formula  symmetry  system  theory  result  experimental value
MnFeNi14  P4/mmm  -  r2SCAN  lattice parameter a 4.961 angstrom; length of lattice vector c 7.003 angstrom  -
ordered W$_{0.4}$Mo$_{0.6}$S$_{0.8}$Se$_{1.2}$  Cm  -  r²SCAN+D3(BJ)  lattice parameter a 12.96 angstrom; b-axis lattice constant 3.250 angstrom; length of lattice vector c 14.60 angstrom; volumetric mass density 7.132 g/cc; average distance from each atom to its closest neighbor 2.449 angstrom; ∠(a, c) of the conventional cell 107.7 °  -
MgCo$_2$B$_2$  I4/mmm  -  r2SCAN  lattice parameter a 3.435 angstrom; length of lattice vector c 8.145 angstrom  -
KMgAuSe$_2$  P2/c  -  r2SCAN  lattice parameter a 7.334 angstrom; b-axis lattice constant 5.656 angstrom; length of lattice vector c 6.937 angstrom  -
Ta$_2$Co$_2$Al  P4/mbm  -  r2SCAN  lattice parameter a 6.819 angstrom; length of lattice vector c 3.062 angstrom  -
SnSi$_2$Ge$_3$  C2/m  -  r2SCAN  lattice parameter a 17.71 angstrom; b-axis lattice constant 4.069 angstrom; length of lattice vector c 8.130 angstrom; volumetric mass density 4.577 g/cc; average distance from each atom to its closest neighbor 2.423 angstrom; ∠(a, c) of the conventional cell 103.4 °  -
SnSb$_3$  R$\bar{3}$m  lead substitutional on antimony, 1 in 24  r2SCAN  lattice parameter a 8.629 angstrom; mean dopant-site bond length (CN = 6) 3.181 angstrom; volumetric strain based on volume per atom -0.577 %  -
IrCuZn$_6$  Pmm2  -  r2SCAN  lattice parameter a 4.267 angstrom; b-axis lattice constant 5.296 angstrom; length of lattice vector c 4.760 angstrom  -
Nb$_7$C$_3$N$_4$  P$\bar{6}$m2  boron substitutional on carbon (site 2 of 2), 16.7% B  r2SCAN  lattice parameter a 2.988 angstrom; length of lattice vector c 20.35 angstrom; mean dopant-site bond length (CN = 6) 2.440 angstrom; volumetric strain based on volume per atom 1.022 %  -
MgRu$_2$Al$_3$  P4/mmm  copper substitutional on magnesium, 1 in 9  r2SCAN  lattice parameter a 3.069 angstrom; length of lattice vector c 9.259 angstrom; mean dopant-site bond length (CN = 14) 2.922 angstrom; volumetric strain based on volume per atom -1.317 %  -
ordered Cd$_{0.6}$Hg$_{0.4}$S$_{0.6}$Se$_{0.4}$  C2  -  r2SCAN  lattice parameter a 13.40 angstrom; b-axis lattice constant 5.999 angstrom; length of lattice vector c 9.480 angstrom  -
TaCoTe$_2$  P2$_1$/c  phosphorus substitutional on tellurium (5-fold site), 1 in 16  r²SCAN+D3(BJ)  lattice parameter a 8.200 angstrom; b-axis lattice constant 6.224 angstrom; length of lattice vector c 7.683 angstrom; mean dopant-site bond length (CN = 5) 2.393 angstrom; volumetric strain based on volume per atom -1.541 %  -
Ir$_8$Cu  I4/mmm  -  r2SCAN  lattice parameter a 8.117 angstrom; length of lattice vector c 3.831 angstrom; volumetric mass density 21.07 g/cc; average distance from each atom to its closest neighbor 2.675 angstrom; smallest interatomic separation 2.661 angstrom  -
ordered W$_{0.5}$Mo$_{0.5}$CuAl$_4$  P312  zinc substitutional on aluminum (next to 6 Al, 3 Cu and 3 W), 1 in 24  r2SCAN  lattice parameter a 4.888 angstrom; length of lattice vector c 8.498 angstrom; mean dopant-site bond length (CN = 12) 2.738 angstrom; volumetric strain based on volume per atom -0.088 %  -
ordered Sn$_{0.5}$Ge$_{0.4}$Si$_{0.1}$  Cm  antimony substitutional on tin (site 5 of 5), 6.67% Sb  r2SCAN  lattice parameter a 14.28 angstrom; b-axis lattice constant 4.336 angstrom; length of lattice vector c 10.59 angstrom; mean dopant-site bond length (CN = 4) 2.715 angstrom; volumetric strain based on volume per atom 1.096 %  -
PdAl$_2$  Fm$\bar{3}$m  cobalt substitutional on palladium, 1 in 8  r2SCAN  lattice parameter a 5.868 angstrom; mean dopant-site bond length (CN = 8) 2.424 angstrom; volumetric strain based on volume per atom -1.744 %  -
Cu2Sn2P3Sb  C2  -  r2SCAN  lattice parameter a 12.64 angstrom; b-axis lattice constant 5.659 angstrom; length of lattice vector c 5.625 angstrom; volumetric mass density 5.261 g/cc; average distance from each atom to its closest neighbor 2.367 angstrom; ∠(a, c) of the conventional cell 114.7 °  -
Pt$_5$Sn  C2/m  -  r2SCAN  lattice parameter a 8.751 angstrom; b-axis lattice constant 4.059 angstrom; length of lattice vector c 5.634 angstrom  -
GaAlS$_3$  Cmc2$_1$  -  r²SCAN+D3(BJ)  lattice parameter a 3.595 angstrom; b-axis lattice constant 18.47 angstrom; length of lattice vector c 5.865 angstrom  -
RbCu4Se3  P4/mmm  Zn substituting for Cu, 1 in 16  r2SCAN  lattice parameter a 4.018 angstrom; length of lattice vector c 10.08 angstrom; mean dopant-site bond length (CN = 9) 2.796 angstrom; volumetric strain based on volume per atom 1.075 %  -
RbNaPb2As2  P3m1  -  r2SCAN  lattice parameter a 4.294 angstrom; length of lattice vector c 12.04 angstrom  -
Rb2TeO4  I4/mmm  F substituting for O (next to 2 Te), 1 in 20  r2SCAN  lattice parameter a 4.074 angstrom; length of lattice vector c 14.04 angstrom; mean dopant-site bond length (CN = 2) 2.265 angstrom; volumetric strain based on volume per atom 3.082 %  -
ZrCuSiAs-type LaZnAsO  P4/nmm  mercury substitutional on zinc, 1 in 8  r2SCAN  lattice parameter a 4.110 angstrom; length of lattice vector c 9.130 angstrom; mean dopant-site bond length (CN = 8) 2.816 angstrom; volumetric strain based on volume per atom 1.240 %  -
Ta$_3$Mo$_{13}$  Amm2  hafnium substitutional on tantalum (site 1 of 2), 1 in 6  r2SCAN  lattice parameter a 8.989 angstrom; b-axis lattice constant 6.367 angstrom; length of lattice vector c 8.992 angstrom; mean dopant-site bond length (CN = 8) 2.791 angstrom; volumetric strain based on volume per atom 0.421 %  -
Ag$_3$SbTe$_4$  C2/m  arsenic substitutional on tellurium (next to 4 Ag and 2 Sb), 1 in 12  r2SCAN  lattice parameter a 11.71 angstrom; b-axis lattice constant 8.414 angstrom; length of lattice vector c 4.303 angstrom; mean dopant-site bond length (CN = 6) 2.855 angstrom; volumetric strain based on volume per atom -1.545 %  -
KLaS2  R-3m  -  PBEsol  lattice parameter a 4.242 angstrom; length of lattice vector c 21.70 angstrom; volumetric mass density 3.567 g/cc; average distance from each atom to its closest neighbor 2.966 angstrom; average distance from La to its 6 nearest neighbors 2.879 angstrom  a = 4.264 Å (α-NaFeO2 type, X-ray diffraction)
ordered In$_{0.625}$Ga$_{0.375}$P  Cm  tin substitutional on indium (site 3 of 5), 1 in 15  r2SCAN  lattice parameter a 7.050 angstrom; b-axis lattice constant 4.069 angstrom; length of lattice vector c 26.68 angstrom; mean dopant-site bond length (CN = 4) 2.539 angstrom; volumetric strain based on volume per atom 0.651 %  -
Sr2MnFeO6  P4/mmm  -  r2SCAN  lattice parameter a 3.812 angstrom; length of lattice vector c 7.650 angstrom  -
MnPtGe  P-6m2  Ni substituting for Pt, 1 in 12  r2SCAN  lattice parameter a 4.248 angstrom; length of lattice vector c 2.939 angstrom; mean dopant-site bond length (CN = 3) 2.340 angstrom; volumetric strain based on volume per atom -0.977 %  -
MgGa$_2$Te$_4$  I$\bar{4}$2m  -  HSE06  lattice parameter a 5.984 angstrom; length of lattice vector c 12.65 angstrom; volumetric mass density 4.943 g/cc; average distance from each atom to its closest neighbor 2.672 angstrom; smallest interatomic separation 2.653 angstrom  -
In2 Ni1 Rh4 Zn1  P4/mmm  Sn(In) center (site 2 of 2), x_Sn = 12.5%  r2SCAN  lattice parameter a 4.371 angstrom; length of lattice vector c 6.163 angstrom; mean dopant-site bond length (CN = 8) 2.639 angstrom; volumetric strain based on volume per atom -0.006 %  -
ZnVAlO$_4$  Imma  -  r2SCAN  lattice parameter a 5.721 angstrom; b-axis lattice constant 5.822 angstrom; length of lattice vector c 8.432 angstrom  -